We ran r²SCAN molecular dynamics on one impact of a neutral 25 eV Cl atom on Si(100)-(2×1), with one Br on each dimer atom (incident along the normal, aimed at a point 0.1 Å from the highest Si atom, on a line that passes 0.77 Å from Br 2.1 Å above the top and 0.10 Å from Si at the top, slab at 0 K, at the moment of the greatest force on the projectile) (remark: one trajectory, not a mean) and found that its force felt by the impacting particle is 56.0 eV/Å, its projectile distance to the closest bromine atom is 1.50 Å, its projectile depth d below the host's uppermost atom (d < 0 above it) is -3.20 Å and its projectile kinetic energy is 8.28 eV.
We ran r²SCAN molecular dynamics on one impact of a neutral 25 eV Ar atom on Ge(100)-(2×1), with one Cl on each dimer atom (incident along the normal, aimed at a point 0.1 Å from the highest Ge atom, on a line that passes 0.70 Å from Cl 2.0 Å above the top and 0.10 Å from Ge at the top, slab at 0 K, at the moment of the greatest force on the projectile) (remark: one trajectory, not a mean) and found that its force felt by the impacting particle is 29.4 eV/Å, its projectile distance to the closest chlorine atom is 1.66 Å, its projectile depth d below the host's uppermost atom (d < 0 above it) is -3.22 Å and its projectile kinetic energy is 8.60 eV.